Simulation summary

Crystal; Functional; Remark; Result
P63mc CdS(10-10) on Fm-3m CaO(100); r2SCAN+rVV10 with HSE06 band edges; -; "valence band discontinuity ΔEv (positive if higher in CdS) 0.378 eV; conduction band discontinuity ΔEc (positive if higher in CdS) -2.74 eV"
BN(0001) [P6_3/mmc]/CaMg2N2(10-11) [P-3m1], coincidence cell 3; r2SCAN+rVV10 with HSE06 band edges; -; "valence band discontinuity ΔEv (positive if higher in BN) -1.96 eV; conduction band discontinuity ΔEc (positive if higher in BN) 0.247 eV"
Fm-3m KF(100) on I4/mcm Ba3SiO5(001); r2SCAN+rVV10 with HSE06 band edges; -; "valence band discontinuity ΔEv (positive if higher in KF) -4.04 eV; conduction band discontinuity ΔEc (positive if higher in KF) -0.579 eV"
Mg2SiO4(010) [Pnma]/ScTaO4(010) [P2/c]; r2SCAN+rVV10 with HSE06 band edges; -; "valence band discontinuity ΔEv (positive if higher in Mg2SiO4) 0.207 eV; conduction band discontinuity ΔEc (positive if higher in Mg2SiO4) 1.20 eV"
SrTiO3(110) [Pm-3m]/Dy2O3(110) [Ia-3]; r2SCAN+rVV10 with HSE06 band edges; 4f levels left out; "valence band discontinuity ΔEv (positive if higher in SrTiO3) 0.0437 eV; conduction band discontinuity ΔEc (positive if higher in SrTiO3) -2.11 eV"
PbI2(0001) [P6_3mc] [4H polytype]/TiO2(101) [P4_2/mnm]; r2SCAN+rVV10 with HSE06 band edges; -; "valence band discontinuity ΔEv (positive if higher in PbI2) 0.919 eV; conduction band discontinuity ΔEc (positive if higher in PbI2) -0.257 eV"
CdCl2(0001) [R-3m]/La2O3(0001) [P-3m1], coincidence cell 3; r2SCAN+rVV10 with HSE06 band edges; -; "valence band discontinuity ΔEv (positive if higher in CdCl2) -2.46 eV; conduction band discontinuity ΔEc (positive if higher in CdCl2) -2.87 eV"
SnF4(001) [I4/mmm]/SiC(110) [F-43m]; r2SCAN+rVV10 with HSE06 band edges; -; "valence band discontinuity ΔEv (positive if higher in SnF4) -4.13 eV; conduction band discontinuity ΔEc (positive if higher in SnF4) -0.806 eV"
Li2Se(111) [Fm-3m]/Ag5SbS4(110) [Cmc2_1]; r2SCAN+rVV10 with HSE06 band edges; -; "valence band discontinuity ΔEv (positive if higher in Li2Se) 0.600 eV; conduction band discontinuity ΔEc (positive if higher in Li2Se) 2.80 eV"
NaBiO3(0001) [R-3]/La4Ti3O12(0001) [R-3]; r2SCAN+rVV10 with HSE06 band edges; -; "valence band discontinuity ΔEv (positive if higher in NaBiO3) -1.68 eV; conduction band discontinuity ΔEc (positive if higher in NaBiO3) -3.54 eV"
ZnS(110) [F-43m]/SiC(110) [F-43m]; r2SCAN+rVV10 with HSE06 band edges; -; "valence band discontinuity ΔEv (positive if higher in ZnS) -0.490 eV; conduction band discontinuity ΔEc (positive if higher in ZnS) 0.690 eV"
C2/m Al2O3(100) on P42/mnm TiO2(100); r2SCAN+rVV10 with HSE06 band edges; -; "valence band discontinuity ΔEv (positive if higher in Al2O3) -0.0346 eV; conduction band discontinuity ΔEc (positive if higher in Al2O3) 3.23 eV"
ZnSnP2(100) [I-42d]/ZnGa2O4(100) [Fd-3m]; r2SCAN+rVV10 with HSE06 band edges; -; "valence band discontinuity ΔEv (positive if higher in ZnSnP2) 2.60 eV; conduction band discontinuity ΔEc (positive if higher in ZnSnP2) -0.106 eV"
CaF2(111) [Fm-3m]/NaErS2(0001) [R-3m]; r2SCAN+rVV10 with HSE06 band edges; 4f levels left out; "valence band discontinuity ΔEv (positive if higher in CaF2) -4.87 eV; conduction band discontinuity ΔEc (positive if higher in CaF2) 1.48 eV"
NaBr(110) [Fm-3m]/K2PdCl4(201) [P4/mmm]; r2SCAN+rVV10 with HSE06 band edges; -; "valence band discontinuity ΔEv (positive if higher in NaBr) -0.0216 eV; conduction band discontinuity ΔEc (positive if higher in NaBr) 2.27 eV"
CaWO4(001) [I4_1/a]/LaAlO3(100) [Pm-3m]; r2SCAN+rVV10 with HSE06 band edges; -; "valence band discontinuity ΔEv (positive if higher in CaWO4) -1.25 eV; conduction band discontinuity ΔEc (positive if higher in CaWO4) -0.533 eV"